First-principles data

At the r²SCAN level, Ni5Ga2Al (Cmmm) shows a bulk elastic modulus of 189 GPa.
At the r2SCAN+rVV10 level, NbP2Se8 (P-4n2, No. 118) shows a bulk elastic modulus of 16 GPa.
At the r²SCAN level, C2GaNiV4 (P-6m2, No. 187) shows a bulk elastic modulus of 209 GPa.
At the r²SCAN level, Ba7Nb6O21 (R-3m) shows a bulk elastic modulus of 137 GPa.
According to r²SCAN, skutterudite P12Ru4Tb has a bulk elastic modulus of 176 GPa.
At the r²SCAN level, CF2La4N (P2/m, No. 10) shows a bulk elastic modulus of 85 GPa.
According to r²SCAN, CoInSe3Ti (P2_1/m, No. 11) has a bulk elastic modulus of 29 GPa.
According to r²SCAN, BFe2Rh6 (Fm-3m, No. 225) has a bulk elastic modulus of 238 GPa.
At the r²SCAN level, CaLaSi2Zn2 (P-3m1, No. 164) shows a bulk elastic modulus of 68 GPa.
According to r²SCAN, monoclinic MoO6Sm2 has a bulk elastic modulus of 119 GPa.
As measured, CeCu2Si2 (I4/mmm) has a bulk modulus of 125 GPa. According to r²SCAN, CeCu2Si2 (I4/mmm, No. 139) has a bulk elastic modulus of 113 GPa.
At the r²SCAN level, BaCu2Se4Si (P3_221, No. 154) shows a bulk elastic modulus of 54 GPa.